Pd2Ge(101) surface (I4/mmm, tetragonal), 13.3 Å thick layer
functional: DFT (LDA)
remark: doubtful: it includes the strain energy of another functional's geometry
surface energy γ: 1.1 J/m2

TaAu (P4/mmm), (110) surface, 12.2 Å film
functional: DFT-PBEsol
surface energy γ: 2.2 J/m2

TaRu3Si2 (P4/mmm), (110) surface, 8.2 Å film
functional: DFT-PBEsol
surface energy γ: 2.4 J/m2

Y6SiTe3S2(010) surface (C2/m, monoclinic), 12.2 Å thick layer
functional: rev-vdW-DF2
remark: doubtful: it includes the strain energy of another functional's geometry
surface energy γ: 1.0 J/m2

TaMo8 (I4/mmm), (110) surface, 6.7 Å film
functional: r²SCAN+SOC
remark: doubtful: it includes the strain energy of another functional's geometry
surface energy γ: 3.1 J/m2

Hf5C4N(001) surface (I4/m, tetragonal), 9.2 Å thick layer
functional: DFT-PBEsol
surface energy γ: 1.9 J/m2

WCu4Al3 (P4/mmm), (110) surface, 9.7 Å film
functional: AM05
remark: doubtful: it includes the strain energy of another functional's geometry
surface energy γ: 1.7 J/m2

CaAl4(100) surface (I4/mmm, tetragonal), 8.6 Å thick layer
functional: MACE-MPA-0 (machine-learned potential)
surface energy γ: 0.9 J/m2

LiSn3BiTe5(11-20) surface (R3m, rhombohedral), 6.6 Å thick layer
functional: DFT (r2SCAN)
surface energy γ: 0.4 J/m2

Ca3IrIn3Ge2 (P-62m), (10-10) surface, 12.6 Å film
functional: r²SCAN+SOC
remark: doubtful: it includes the strain energy of another functional's geometry
surface energy γ: 0.9 J/m2

InAl2As3 (Cmc21), (110) surface, 12.3 Å film
functional: WC
remark: doubtful: it includes the strain energy of another functional's geometry
surface energy γ: 0.7 J/m2

SrLaTeSe(11-20) surface (R3m, rhombohedral), 8.8 Å thick layer
functional: PET-OMat-S (machine-learned potential)
surface energy γ: 0.6 J/m2

Ti2TaAl3 (Cmmm), (010) surface, 11.9 Å film
functional: MS-B86bl
remark: doubtful: it includes the strain energy of another functional's geometry
surface energy γ: 1.7 J/m2

Ga2PSb (P3m1), (11-20) surface, 8.1 Å film
functional: DFT-PBEsol
surface energy γ: 0.5 J/m2

Y3PSb2(100) surface (I4/mmm, tetragonal), 8.4 Å thick layer
functional: MACE-MPA-0 (machine-learned potential)
surface energy γ: 1.0 J/m2

PbSn2Te3(010) surface (Immm, orthorhombic), 6.3 Å thick layer
functional: SCAN
remark: doubtful: it includes the strain energy of another functional's geometry
surface energy γ: 0.2 J/m2

BaRhIrSn2 (P4/nmm), (100) surface, 9.2 Å film
functional: DFT (LDA)
remark: doubtful: it includes the strain energy of another functional's geometry
surface energy γ: 1.0 J/m2

TaRh2Al(100) surface (I4/mmm, tetragonal), 10.1 Å thick layer
functional: SevenNet-l3i5 (machine-learned potential)
surface energy γ: 1.9 J/m2

AgCu2Al(100) surface (Pmmn, orthorhombic), 6.4 Å thick layer
functional: hybrid DFT (HSE06)
remark: doubtful: it includes the strain energy of another functional's geometry
surface energy γ: 1.2 J/m2

Fr2VOF5(100) surface (I4mm, tetragonal), 12.7 Å thick layer
functional: hybrid DFT (HSE06)
surface energy γ: 0.1 J/m2

FePt4Pd(110) surface (P4/mmm, tetragonal), 3.9 Å thick layer
functional: EAM (force field)
surface energy γ: 2.4 J/m2

CaZn2Bi2(11-20) surface (P-3m1, trigonal), 9.1 Å thick layer
functional: hybrid DFT (HSE06)
remark: doubtful: it includes the strain energy of another functional's geometry
surface energy γ: 0.4 J/m2

Ca3Mg4Sc (P4/mmm), (110) surface, 5.3 Å film
functional: DFT-PBEsol
surface energy γ: 0.7 J/m2

MgSO4 (I41/amd), (110) surface, 7.0 Å film
functional: DFT-PBEsol
surface energy γ: 0.4 J/m2